Calculated properties

| Compound | Symmetry | System | Theory | Remark | Result |
|---|---|---|---|---|---|
| amorphous Ga-Zn-O with Ga:Zn = 1:2 | - | O atom (bonded to 1 Ga and 3 Zn; 3.41 Å from the defect) at an O vacancy (charge 0; the missing O was bonded to 2 Ga and 1 Zn; nearest metals Zn at 1.5 Å, Ga at 1.9 Å, Ga at 2.4 Å, Ga at 2.9 Å and Zn at 3.2 Å) | LAK on r2SCAN geometries | such values missed their lab check; a learned potential made the glass; includes a lasting rearrangement of the glass | quadrupole coupling C_Q of ¹⁷O 3.42 MHz |
| ZrSiO4 | I41/amd | N on O's site, net spin 2 μB at charge +3 and 1 μB at charge +2, in a metastable form at charge +2 | r2SCAN | one charge is never the lowest (negative U); the same atoms are lower as another defect; this method missed its lab check | transition level above valence band (+3/+2) 0.89 eV; transition level below conduction band (+3/+2) 4.34 eV |
| Ir(111), with a quarter layer of O in fcc hollows (2×2) | - | band of the twist of CH2 bonded to C and Ir (mixed with the bend of CH bonded to two C and Pt; one mode per cell) at the reacting site after the step Pt(MeCp)Me3 → C9H15Pt* + H* (Pt(MeCp)Me3 dissociates at a C-H bond of the ring's methyl), 1.0 nm² supercell | PBEsol | not checked against measurements; the product may have lower forms | infrared intensity (per cell, field normal to the surface) 1.0 km/mol |
| amorphous HfF4 | - | ligand transfer F* + SiCl3(CH3) → Cl* + SiFCl2(CH3), which hands Cl to a top Hf atom (originally bonded to 6 F), 1.39 nm² cell | transition-state theory on HSE06-D3(BJ)//r2SCAN+rVV10 | r2SCAN+rVV10 missed its lab check on barriers; one site of one small amorphous model | log10 of the rate of crossing the barrier in s⁻¹ (from the gas at 1 Torr, per free site, 150 °C) -1.0; log10 of the rate of crossing the barrier in s⁻¹ (from the gas at 1 Torr, per free site, 250 °C) -0.9; log10 of the rate of crossing the barrier in s⁻¹ (from the gas at 1 Torr, per free site, 350 °C) -0.8; log10 of the rate constant of crossing the barrier in s⁻¹ (from the adsorbed state, 150 °C) 4.7; log10 of the rate constant of crossing the barrier in s⁻¹ (from the adsorbed state, 250 °C) 6.1; log10 of the rate constant of crossing the barrier in s⁻¹ (from the adsorbed state, 350 °C) 7.0 |
| reaction Mo(cyclo[CCHCHCHCH])(Cp)* → Mo(Cp)* + cyclo[CCHCHCHCH]* on Mo/N-terminated β-Mo2N(001) | - | - | r2SCAN+rVV10//rev-vdW-DF2 | the same calculation in rev-vdW-DF2 missed its lab check; an adsorbate's ring lies on the surface, and has nearly left its metal; the saddle has no imaginary mode on a rigid slab; the barrier may be too low, as DFT didn't follow the whole path; the barrier may be far too high, as the path may not begin at the reactant's lowest pose | activation barrier from the adsorbed reactant 1.40 eV |
| amorphous In-Zn oxide (In:Zn = 1:1) | - | Zn atom (bonded to 4 O at 1.85 to 2.05 Å), defect-free, quenched sample 6 | r2SCAN | such values missed their lab check; a learned potential made the glass | quadrupole coupling C_Q of ⁶⁷Zn -26.2 MHz; field-gradient asymmetry η 0.63 |
| amorphous Ga-Zn-O with Ga:Zn = 5:1 | - | mean spectrum of 8 random O atoms, quenched, defect-free, sample ID 7, 1 eV broadening applied, energy calibrant: measured ZnO peak | r2SCAN with a full core hole | not checked against measurements; a learned potential made the glass | peak cross-section of the O K-edge absorption (1st of 2 peaks) 0.91 Mb; peak cross-section of the O K-edge absorption (2nd of 2 peaks) 0.93 Mb |
| Al₈SbAs₇ | F4̄3m | nitrogen-for-arsenic substitution, ordered alloy, 24g Wyckoff site, 4-fold Al coordination, average bond length 2.47 Å | DD-RSH-CAM | - | only stable charge 0.00 e |
| (101) face of α-cristobalite (SiO₂) bearing 4.9 single silanols (≡Si–OH) per square nanometre | - | reaction O-BEt2* + NH3 → O-BEt(NH2)* + C2H6 (co-reactant's ligand exchange; following O-H* + BEt3 → O-BEt2* + C2H6; the grafted B is bonded to one O of the surface), 1.63 nm² surface cell | transition-state theory on RPBE//r2SCAN+rVV10 | r2SCAN+rVV10 missed its lab check on barriers | log10 of the rate constant of crossing the barrier in s⁻¹ (from the adsorbed state, 300 °C) -0.6; log10 of the rate constant of crossing the barrier in s⁻¹ (from the adsorbed state, 400 °C) 1.2 |
| gas-phase dissociation Cr(CO)4(NCMe) → Cr(CO)4 + MeCN | - | NCMe: acetonitrile | PBE0-D3(BJ)//ωB97X-D3(BJ) | not checked against measurements | bond dissociation energy at 0 K 1.44 eV |
| O vacancy with added H near the interface of SiO2 on the polar faces of 4H-SiC (model 3) | - | d = 0.8 Å into a-SiO₂ from interface 1, 4H-SiC(0001) Si face / a-SiO₂ | HSE06 | one site in one model; shallow levels aren't counted; its depth differs with its charge | stable charge with the Fermi level at the VBM of 4H-SiC 1 e; stable charge with the Fermi level at the CBM of 4H-SiC -1 e |
| Li substituting for Ta in amorphous Ta₇₅Si₂₅ | - | mean of the per-site values | RPBE on r2SCAN geometries | not checked against measurements; a learned potential made the glass; sites were chosen for an easy hop of the host's atom | binding energy to a neighbouring Ta vacancy (positive if they attract) 0.18 eV; barrier to hop into a neighbouring Ta vacancy 0.17 eV; activation energy of the vacancy hop relative to Ta's own (barrier difference less binding) -0.48 eV |